DFT results

I2 Te1 (P4_2/mnm)
functional: rev-vdW-DF2
calculated smallest direct gap: 0.695 eV